Simulation summary

Calculations on the cubic cesium chloride (100)/tetragonal Ba3TiS5(001) interface with r2SCAN+rVV10 with HSE06 band edges yield a valence band offset E_v(film) − E_v(substrate) of -2.85 eV and a conduction band offset E_c(film) − E_c(substrate) of 1.54 eV.
Calculations on the junction between HgxMg1−xTe (x = 0.1875) and CdxMg1−xTe (x = 0.75), strained to CdTe (110) with HSE06 + SOC yield a conduction band offset E_c(second layer) − E_c(first layer) of -0.0892 eV, a valence band offset E_v(first layer) − E_v(second layer) of -0.255 eV, a theoretical bandgap of the first layer of 1.98 eV and a theoretical bandgap of the second layer of 1.64 eV.
Calculations on Pmmn RuB2(110) on R-3m As(0001) with r2SCAN+rVV10 yield a work of separation (WoS) of 1.18 J/m2, a minimum distance across the interface d_min of 2.09 Å and a contact potential difference (CPD) of 0.873 eV.
With r²SCAN, we obtain for dinickel germanide deposited on InGaAs2(001) an interfacial energy σ of 0.766 J/m2.